{"compound": "(ZnO)₀.₆₆(SiO₂)₀.₂₆(WO₃)₀.₀₈ glass", "method": "r2SCAN+rVV10", "remark": "a learned potential made the glass", "harmonic heat capacity (500 K) [J/(g K)]": 0.594, "harmonic heat capacity (600 K) [J/(g K)]": 0.618}
{"compound": "Ge₃₅Te₄₄Se₂₁ glass", "method": "r2SCAN+rVV10", "remark": "a learned potential made the glass", "harmonic heat capacity (500 K) [J/(g K)]": 0.250, "harmonic heat capacity (600 K) [J/(g K)]": 0.252}
{"compound": "(HfO₂)₀.₉₁₉(Al₂O₃)₀.₀₈₁ glass", "method": "r2SCAN+rVV10", "remark": "a learned potential made the glass", "harmonic heat capacity (500 K) [J/(g K)]": 0.345, "harmonic heat capacity (600 K) [J/(g K)]": 0.358}
{"compound": "(HfO₂)₀.₆₉(Al₂O₃)₀.₁₇(ZrO₂)₀.₁₄ glass", "method": "r2SCAN+rVV10", "remark": "a learned potential made the glass", "harmonic heat capacity (100 K) [J/(g K)]": 0.130, "harmonic heat capacity (150 K) [J/(g K)]": 0.200, "harmonic heat capacity (200 K) [J/(g K)]": 0.259, "harmonic heat capacity (250 K) [J/(g K)]": 0.303, "harmonic heat capacity (300 K) [J/(g K)]": 0.337, "harmonic heat capacity (400 K) [J/(g K)]": 0.381}
{"compound": "amorphous Hf58Zr23La19 oxide", "method": "r2SCAN+rVV10", "remark": "a learned potential made the glass", "harmonic heat capacity (500 K) [J/(g K)]": 0.361, "harmonic heat capacity (600 K) [J/(g K)]": 0.372}
{"compound": "(Y₂O₃)₀.₃₃₃(ZrO₂)₀.₆₆₇ glass", "method": "r2SCAN+rVV10", "remark": "a learned potential made the glass", "harmonic heat capacity (500 K) [J/(g K)]": 0.527, "harmonic heat capacity (600 K) [J/(g K)]": 0.542}
{"compound": "amorphous Zr77Ti16B7", "method": "DFT-r2SCAN", "remark": "a learned potential made the glass; some cells are partly ordered", "harmonic heat capacity (500 K) [J/(g K)]": 0.310, "harmonic heat capacity (600 K) [J/(g K)]": 0.312}
{"compound": "amorphous Ge16Ag13Te71", "method": "r2SCAN+rVV10", "remark": "a learned potential made the glass", "harmonic heat capacity (100 K) [J/(g K)]": 0.179, "harmonic heat capacity (150 K) [J/(g K)]": 0.196, "harmonic heat capacity (200 K) [J/(g K)]": 0.204, "harmonic heat capacity (250 K) [J/(g K)]": 0.208, "harmonic heat capacity (300 K) [J/(g K)]": 0.210, "harmonic heat capacity (400 K) [J/(g K)]": 0.212}
{"compound": "(SiO₂)₀.₆₆₇(Al₂O₃)₀.₁₆₇(P₂O₅)₀.₁₆₇ glass", "method": "r2SCAN+rVV10", "remark": "a learned potential made the glass", "harmonic heat capacity (500 K) [J/(g K)]": 0.970, "harmonic heat capacity (600 K) [J/(g K)]": 1.03}
{"compound": "(TiO₂)₀.₈₂₂(Nb₂O₅)₀.₁₁₁(PbO)₀.₀₆₇ glass", "method": "r2SCAN+rVV10", "remark": "a learned potential made the glass", "harmonic heat capacity (500 K) [J/(g K)]": 0.673, "harmonic heat capacity (600 K) [J/(g K)]": 0.698}
{"compound": "Si₀.₅₈Al₀.₄₂O₁.₃₄₇N₀.₂₉₆ glass", "method": "r2SCAN+rVV10", "remark": "a learned potential made the glass", "harmonic heat capacity (500 K) [J/(g K)]": 0.985, "harmonic heat capacity (600 K) [J/(g K)]": 1.05}
{"compound": "amorphous Ta78Nb12Hf10 oxide", "method": "r2SCAN+rVV10", "remark": "a learned potential made the glass", "harmonic heat capacity (100 K) [J/(g K)]": 0.133, "harmonic heat capacity (150 K) [J/(g K)]": 0.194, "harmonic heat capacity (200 K) [J/(g K)]": 0.242, "harmonic heat capacity (250 K) [J/(g K)]": 0.277, "harmonic heat capacity (300 K) [J/(g K)]": 0.304, "harmonic heat capacity (400 K) [J/(g K)]": 0.340}
{"compound": "Si₉₅H₅ glass (at.%, 2.404 g/cc)", "method": "r2SCAN+rVV10", "remark": "a learned potential made the glass", "harmonic heat capacity (100 K) [J/(g K)]": 0.298, "harmonic heat capacity (150 K) [J/(g K)]": 0.460, "harmonic heat capacity (200 K) [J/(g K)]": 0.584, "harmonic heat capacity (250 K) [J/(g K)]": 0.671, "harmonic heat capacity (300 K) [J/(g K)]": 0.731, "harmonic heat capacity (400 K) [J/(g K)]": 0.803}
{"compound": "Ge₄₄Si₂₁Te₂₃Se₁₂ glass", "method": "r2SCAN+rVV10", "remark": "a learned potential made the glass", "harmonic heat capacity (500 K) [J/(g K)]": 0.316, "harmonic heat capacity (600 K) [J/(g K)]": 0.318}
{"compound": "(Ta₂O₅)₀.₂₄₂(ZrO₂)₀.₄₇₂(HfO₂)₀.₂₈₆ glass", "method": "r2SCAN+rVV10", "remark": "a learned potential made the glass", "harmonic heat capacity (500 K) [J/(g K)]": 0.390, "harmonic heat capacity (600 K) [J/(g K)]": 0.404}
{"compound": "(Al₂O₃)₀.₄₈₈(MgO)₀.₂₇₂(B₂O₃)₀.₁₁₂(SiO₂)₀.₁₂₈ glass", "method": "r2SCAN+rVV10", "remark": "a learned potential made the glass", "harmonic heat capacity (500 K) [J/(g K)]": 1.05, "harmonic heat capacity (600 K) [J/(g K)]": 1.11}
{"compound": "Sb₃₂Se₆₈ glass", "method": "r2SCAN+rVV10", "remark": "a learned potential made the glass", "harmonic heat capacity (500 K) [J/(g K)]": 0.266, "harmonic heat capacity (600 K) [J/(g K)]": 0.267}
{"compound": "non-crystalline Fe₆₂Ga₁₇B₂₁", "method": "DFT-r2SCAN", "remark": "a learned potential made the glass", "harmonic heat capacity (100 K) [J/(g K)]": 0.231, "harmonic heat capacity (150 K) [J/(g K)]": 0.324, "harmonic heat capacity (200 K) [J/(g K)]": 0.380, "harmonic heat capacity (250 K) [J/(g K)]": 0.416, "harmonic heat capacity (300 K) [J/(g K)]": 0.439, "harmonic heat capacity (400 K) [J/(g K)]": 0.467}
{"compound": "(HfO₂)₀.₈₄₆(La₂O₃)₀.₀₉₉(SiO₂)₀.₀₅₅ glass", "method": "r2SCAN+rVV10", "remark": "a learned potential made the glass", "harmonic heat capacity (100 K) [J/(g K)]": 0.125, "harmonic heat capacity (150 K) [J/(g K)]": 0.183, "harmonic heat capacity (200 K) [J/(g K)]": 0.228, "harmonic heat capacity (250 K) [J/(g K)]": 0.261, "harmonic heat capacity (300 K) [J/(g K)]": 0.286, "harmonic heat capacity (400 K) [J/(g K)]": 0.317}
{"compound": "(SiO₂)₀.₇₀₁(Na₂O)₀.₁₉₅(B₂O₃)₀.₁₀₄ glass", "method": "r2SCAN+rVV10", "remark": "a learned potential made the glass", "harmonic heat capacity (100 K) [J/(g K)]": 0.343, "harmonic heat capacity (150 K) [J/(g K)]": 0.501, "harmonic heat capacity (200 K) [J/(g K)]": 0.627, "harmonic heat capacity (250 K) [J/(g K)]": 0.730, "harmonic heat capacity (300 K) [J/(g K)]": 0.817, "harmonic heat capacity (400 K) [J/(g K)]": 0.949}
{"compound": "Si₁₃C₆₅H₂₂ glass (at.%, 2.106 g/cc)", "method": "r2SCAN+rVV10", "remark": "a learned potential made the glass", "harmonic heat capacity (500 K) [J/(g K)]": 1.30, "harmonic heat capacity (600 K) [J/(g K)]": 1.45}
{"compound": "amorphous Pb46W40Te14 oxide", "method": "r2SCAN+rVV10", "remark": "a learned potential made the glass; the cells have voids", "harmonic heat capacity (100 K) [J/(g K)]": 0.148, "harmonic heat capacity (150 K) [J/(g K)]": 0.191, "harmonic heat capacity (200 K) [J/(g K)]": 0.222, "harmonic heat capacity (250 K) [J/(g K)]": 0.245, "harmonic heat capacity (300 K) [J/(g K)]": 0.263, "harmonic heat capacity (400 K) [J/(g K)]": 0.287}
{"compound": "amorphous Zr50Ti33W17 oxide", "method": "r2SCAN+rVV10", "remark": "a learned potential made the glass", "harmonic heat capacity (500 K) [J/(g K)]": 0.547, "harmonic heat capacity (600 K) [J/(g K)]": 0.567}
{"compound": "Si₆₄C₁₀N₂₆ glass (at.%, 2.445 g/cc)", "method": "r2SCAN+rVV10", "remark": "a learned potential made the glass", "harmonic heat capacity (100 K) [J/(g K)]": 0.228, "harmonic heat capacity (150 K) [J/(g K)]": 0.396, "harmonic heat capacity (200 K) [J/(g K)]": 0.536, "harmonic heat capacity (250 K) [J/(g K)]": 0.646, "harmonic heat capacity (300 K) [J/(g K)]": 0.732, "harmonic heat capacity (400 K) [J/(g K)]": 0.850}